In the lab, Ti (P63/mmc) shows a mean surface energy of 1.7 J/m². MEAM (force field) gives the (10-10) alpha-titanium surface (20.1 Å thick) a γ_surf of 2.31 J/m².
MACE-MPA-0 (machine-learned potential) gives the (010) surface of Ta2O5 (tantalum pentoxide) (space group Pmmn) (13.1 Å thick) (remark: doubtful) a γ_surf of 0.69 J/m².
r²SCAN predicts that the (100) surface of HfSiTe (space group P4/nmm) (9.1 Å film) (remark: doubtful: it includes the strain energy of another functional's geometry) has a γ_surf of 1.57 J/m².
GGA-PBE gives the (010) HfPtSi surface (space group Pnma) (7.7 Å thick) (remark: doubtful: it includes the strain energy of another functional's geometry) a γ_surf of 2.36 J/m².
DFT-LDA predicts that the (101) ThCr2Si2-type As2BaRu2 surface (3.9 Å thick) (remark: doubtful: it includes the strain energy of another functional's geometry) has a γ_surf of 1.52 J/m².
r²SCAN predicts that the (11-20) surface of LiSbO3 (lithium antimonate) (space group R-3) (5.2 Å thick) has a γ_surf of 1.10 J/m².
r²SCAN+D3(BJ) predicts that the (10-10) As2Ga3P surface (space group P63mc) (3.4 Å thick) (remark: doubtful: it includes the strain energy of another functional's geometry) has a γ_surf of 0.65 J/m².
RPBE gives the (010) AlGaN3Sc surface (space group Imm2) (4.3 Å thick) (remark: doubtful: it includes the strain energy of another functional's geometry) a γ_surf of 0.59 J/m².
WC gives the (001) surface of NiCr2Te4 (space group C2/m) (17.9 Å film) (remark: doubtful: it includes the strain energy of another functional's geometry) a γ_surf of 1.04 J/m².
GGA-PBE predicts that the (001) surface of Fe2Co3 (space group I4/mmm) (14.2 Å film) has a γ_surf of 2.34 J/m².
GGA-PBE gives the (110) surface of Pb2OFCl (space group Cmme) (5.3 Å film) a γ_surf of 0.28 J/m².
GGA-PBE gives the (0001) CrN3Sr3 surface (space group P63/m) (5.2 Å thick) (remark: doubtful) a γ_surf of 0.58 J/m².
Experimentally, SiO2 (amorphous, fused silica) has a mean surface energy of 0.3 J/m² (approximate, solid-vapour). PW91 gives the (001) surface of stishovite (silica) (4.0 Å thick) (remark: doubtful: it includes the strain energy of another functional's geometry) a γ_surf of 2.84 J/m².
PW91 predicts that the (11-20) surface of WMoN2 (space group P63/mmc) (4.3 Å film) (remark: doubtful: it includes the strain energy of another functional's geometry) has a γ_surf of 2.54 J/m².
GGA-PBEsol gives the (100) SSeSn2 surface (space group Pmn21) (8.2 Å thick) a γ_surf of 0.40 J/m².
GGA-PBEsol gives the (11-20) Li2NbO6Ta surface (space group R-3) (10.4 Å thick) (remark: doubtful: it includes the strain energy of another functional's geometry) a γ_surf of 1.13 J/m².
PET-OMAD-S (machine-learned potential) gives the (010) surface of Al5P2As3 (space group Cm) (7.9 Å film) a γ_surf of 0.86 J/m².
PBE+rVV10L gives the (10-10) wurtzite zinc oxide surface (space group P63mc) (8.4 Å thick) (remark: doubtful: it includes the strain energy of another functional's geometry) a γ_surf of 1.10 J/m².
r²SCAN gives the (110) surface of Ta3Ti (space group Fm-3m) (4.7 Å film) a γ_surf of 2.35 J/m².
PET-OMat-S (machine-learned potential) predicts that the (11-20) AlGa4P5 surface (space group R3m) (3.8 Å thick) has a γ_surf of 0.61 J/m².
LAK predicts that the (11-20) CaGaGeH surface (space group P3m1) (6.2 Å thick) (remark: doubtful: it includes the strain energy of another functional's geometry) has a γ_surf of 0.76 J/m².
PET-MAD-S 1.6 (machine-learned potential) predicts that the (001) monazite-type lead chromate surface (3.5 Å thick) has a γ_surf of 0.31 J/m².
DFT-LDA gives the (10-10) CHf2N surface (space group P-3m1) (5.5 Å thick) (remark: doubtful: it includes the strain energy of another functional's geometry) a γ_surf of 3.01 J/m².
GGA-PBEsol predicts that the (100) Ge2MoSi2W surface (space group C2/m) (4.0 Å thick) has a γ_surf of 2.02 J/m².
DFT-LDA gives the (11-20) Pb2SSe2Sn surface (space group P3m1) (8.6 Å thick) (remark: doubtful: it includes the strain energy of another functional's geometry) a γ_surf of 0.39 J/m².
SevenNet-0 (machine-learned potential) predicts that the (10-10) surface of CoCu (space group P63/mmc) (4.3 Å film) has a γ_surf of 1.68 J/m².
MACE-MPA-0 (machine-learned potential) predicts that the (100) Ga2NP surface (space group Pmn21) (7.0 Å thick) has a γ_surf of 0.45 J/m².
AM05 gives the (100) surface of LuNi2B2C (lutetium nickel borocarbide) (space group I4/mmm) (5.1 Å thick) (remark: doubtful: it includes the strain energy of another functional's geometry) a γ_surf of 2.75 J/m².
In the lab, Ge (Fd-3m) shows a surface energy of 1.06 J/m² ({111} implied). PET-OMAD-S (machine-learned potential) gives the (0001) surface of Ge (germanium) (space group P63/mmc) (7.4 Å thick) a γ_surf of 0.43 J/m².
SevenNet-l3i5 (machine-learned potential) predicts that the (11-20) MnN2V surface (space group R-3m) (5.8 Å thick) has a γ_surf of 1.34 J/m².
DFT-LDA predicts that the (001) surface of Ti3CN2 (space group I4/mmm) (19.1 Å film) (remark: doubtful: it includes the strain energy of another functional's geometry) has a γ_surf of 1.57 J/m².
PET-OMat-S (machine-learned potential) gives the (001) surface of AgP2 (silver diphosphide) (space group P21/c) (7.2 Å thick) a γ_surf of 0.87 J/m².